Simulation summary

When a rutile TiO2/GeO2 (110) superlattice (2 and 1 cation planes in turn, stress-free, space group Cmmm, the ideal rutile cell's axes a ≤ b, single domain at 0 K and fixed strain) is calculated with PBEsol (remark: the same calculation in r2SCAN+rVV10 missed its lab check; undoped rutile TiO2 comes out much too soft), the out-of-plane dielectric constant between fields of ±1 MV/cm is 42.8, the electric-field-induced polarisation along the stacking direction at 1 MV/cm is 3.70 μC cm⁻² and the stored energy density U at 1 MV/cm along the stacking direction is 1.84 J/cm³.
We ran LAK on r2SCAN geometries on an O atom (bonded to 3 In and 1 Ga; 2.98 Å from the defect) at an O vacancy (charge 0; the missing O was bonded to 1 In and 2 Ga; nearest metals Ga at 1.6 Å, Ga at 1.9 Å, In at 2.0 Å, Ga at 3.2 Å and In at 3.2 Å) in amorphous indium gallium oxide with an atomic In:Ga ratio of 3:1 (remark: such values missed their lab check; a learned potential made the glass) and found that its ¹⁷O NMR quadrupolar coupling parameter C_Q is -2.50 MHz.
We ran rev-vdW-DF2 with HSE06 band edges on Ca on the Nb site (Ca_Nb) in zeta-niobium pentoxide (each chemical potential set to the energy per atom of the pure element) (remark: not checked against measurements) and found that its energy of defect formation with the Fermi level at the gap centre is 3.84 eV and its most stable charge state with the Fermi level at midgap is -3 e.
We ran r2SCAN+rVV10 on a surface Ru atom (bonded to H and 9 Ru; level with the adsorbate-free surface's top heavy atom; one of 3 alike) beside the adsorbed product of the step N2H4 → NHNH2* + H* (N2H4 dissociates at a bond to H) on adsorbate-free Ru(0001) (surface coverage 0.99 nm⁻²) (remark: the product may have lower forms) and found that its Ru–H bond length is 1.91 angstrom, its shortest Ru-Ru bond distance is 2.59 angstrom and its d_max(Ru–Ru) is 2.73 angstrom.
We ran transition-state theory on RPBE//r2SCAN+rVV10 on the reaction SiH2Cl2(g) + H* → SiH2Cl* + HCl(g) (exchange with a surface group; the two bonds swap partners) at a surface C atom at a step's edge on hydrogen-covered (0001) face of 4H-SiC with bilayer-high surface steps (A = 2.62 nm² per surface cell) (remark: not checked against measurements) and found that its log10 of the reaction rate per free site in s⁻¹ from the gas at 1 Torr and 1100 °C is -9.3, its log10 of the reaction rate per free site in s⁻¹ from the gas at 1 Torr and 1350 °C is -7.2 and its log10 of the reaction rate per free site in s⁻¹ from the gas at 1 Torr and 1600 °C is -5.6.
We ran CCSD(T)//ωB97X-D3(BJ) on electron-impact dissociative attachment of CH2FCH=CH2 gas producing CH2FCHCH + H⁻ (parent molecule: 3-fluoropropene) (remark: not checked against measurements) and found that its thermochemical onset at 0 K is 4.02 eV.
We ran r2SCAN+rVV10 on a free-standing (001) slab of polar orthorhombic (Pca21) HfO2 with 6 cation layers (polar axis ∥ c, H2O adsorbed on both sides (3 per side per 26 Å² cell), the positive side losing 1 H⁺ per cell to the negative side) (remark: not checked against measurements) and found that its polar displacement in the middle of the film as a fraction of the bulk value, along the bulk displacement direction is 108 %, its abs. IP polar displacement, cations vs. anions, film center is 0.004 angstrom and its polar cation shift u⊥ w.r.t. anions (film center, toward the + face) is 0.312 angstrom.
When S substituting for Al at the Σ3 (112)[1-10] symmetric tilt grain boundary in CsCl-type NiAl (4.98 solute atoms per nm²) is calculated with r2SCAN (remark: the solute changed the boundary's structure), the minimum S-Ni distance is 2.12 angstrom, the minimum S-Al distance is 2.45 angstrom, the Bader charge of the S solute is -1.03 e and the grain boundary expansion relative to the clean boundary, measured along the boundary normal is 0.09 angstrom.